MgSc₂MoO₆ (space group R3), neutral antisite scandium on the molybdenum sublattice, 40-atom cell; r²SCAN+rVV10; total magnetic moment per cell 5 μB; largest atomic spin magnetic moment 0.969 μB
Rb₂Cd₂OSe₂ (space group C2/m), phosphorus replacing selenium, 1 in 8; MACE-MPA-0 (machine-learned potential); energy of substitution 1.88 eV
(110)-oriented IrCuO₄ surface (space group I4₁md), 6.6 Å film; GGA-PBEsol; workfunction 6.45 eV
CdSnZnO₃ (space group P2₁/m); GGA-PBEsol; E_form -1.23 eV/atom
PbO₂, (010)-cut slab, about 15 Å thick, with Se for the outermost O; GGA-PBEsol; mean NN distance 2.199 angstrom; distance between the outermost atomic planes 15.36 angstrom; first-neighbor distance from a substitutional site to the film's host atoms 2.578 angstrom
(11-20)-oriented K₄HgP₂ surface (space group R-3m), 5.6 Å film; GGA-PBEsol; computed minimum direct energy gap 0.630 eV
YScZnIn (space group F-43m); HSE12s; near-Fermi-level density of states (DOS, window half-width ≈ 0.2 eV) 0.565 states/eV per atom; mean Fermi velocity ⟨v_F⟩ 4.255 10⁵ m/s
(100)-oriented Tl₂MnSiSe₄ surface (space group I-42m), 4.0 Å film; vdW-DF-cx (remark: not the ground state); net magnetization 0.62 Bohr magnetons per atom